1. ScZrAg$_{4}$ (space group P4/mmm): r2SCAN meta-GGA volume 18.7 Å3/atom
2. Ag3InGa2Te6 (space group C2): optB88-vdW volume 33.4 Å3/atom
3. ordered Si$_{0.5}$Sn$_{0.5}$ (space group Iba2): DFT (PBEsol) volume 24.1 Å3/atom
4. GeSi$_{2}$ (space group I4$_{1}$/amd), at 0.5 GPa: r2SCAN meta-GGA volume 20.8 Å3/atom